{"compound": "Pd8AgZn2", "space_group": "C2/m", "method": "HSE06", "calculated E_gap [eV]": 0.00}
{"compound": "CuAl2Se4", "space_group": "I-42m", "system": "(101) surface, 4.8 Å film", "method": "PBEsol", "workfunction [eV]": 5.87}
{"compound": "Cd2HgS3", "space_group": "P63mc", "system": "neutral H interstitial, 36-atom cell", "method": "HSE06", "calculated gap between the highest occupied and lowest unoccupied levels [eV]": 0.000}
{"compound": "Co2Ga2Sn", "space_group": "P-3m1", "method": "HSE06", "N(E) within ~0.4 eV of EF [states/eV per atom]": 0.501}
{"compound": "Al1 Mg1 Ni2", "space_group": "#123", "system": "(110) surface, d_slab = 6.1 Å", "method": "r2SCAN", "average nearest-neighbor distance [Å]": 2.449, "film thickness measured between the outermost atomic centers [Å]": 4.528, "smallest interatomic separation [Å]": 2.310}
{"compound": "Ge1 Si5", "space_group": "#155", "system": "(0001) surface, film thickness: 12.7 Å, termination: H", "method": "SCAN", "calculated E_gap [eV]": 0.95}
{"compound": "Pd5 Sn1", "space_group": "#65", "method": "MS-PBEl", "N(E) within ~0.4 eV of EF [states/eV per atom]": 0.765}
{"compound": "O5 S1 W2", "space_group": "#99", "method": "PBEsol", "remark": "doubtful: the cell and its end members may not have kept one structure", "mixing enthalpy with respect to P4/nmm WO3 and P4/nmm WS3 [meV per atom]": 38.47}
{"compound": "trihafnium tetranitride", "space_group": "#12", "system": "(001) surface, d_slab = 10.8 Å", "method": "HSE06", "ionization potential (IP) [eV]": 5.87}
{"compound": "Cr4BiSe8", "space_group": "R-3m", "method": "r2SCAN", "N(E) within ~0.4 eV of EF [states/eV per atom]": 0.352, "spin polarisation of the electronic states near the Fermi level [%]": 75.42, "largest single-site spin moment (m_max) [Bohr magnetons]": 3.240}
{"compound": "NbMoCu2Al8", "space_group": "P312", "system": "neutral Al vacancy (next to 6 Al, 3 Cu and 3 Nb), 36-atom cell", "method": "r2SCAN", "average outward movement of the atoms coordinating the defect site [Å]": -0.045, "maximum displacement of a host atom from its unrelaxed position [Å]": 0.414}
{"compound": "Ba2 Cu1 Sr2", "space_group": "#123", "system": "neutral Cu monovacancy (V_Cu), cell size N_atoms = 30", "method": "HSE06", "N(E) within ~0.4 eV of EF [states/eV per atom]": 0.965}